crystal & space group & system & method & isotropic hyperfine parameter a for ¹⁷O [MHz] & axial component of the ¹⁷O hyperfine tensor, (A∥ − A_iso)/2 [MHz] & electric quadrupole interaction constant eQV_zz/h of O-17 [MHz] & integrated spin magnetization in the atom's Voronoi volume [electrons] \\
\hline
alpha-Al2O3 & R-3c & Ge on Al's site next to Zn on Al's site, charge +1, spin 1/2, about C1 symmetry, nucleus: O with 3 Al at 1.86 to 1.96 Å and 1 Zn at 2.08 Å, with the most spin & PBEsol on HSE06 geometries & -16.1 & -27.3 & -2.56 & 0.171 \\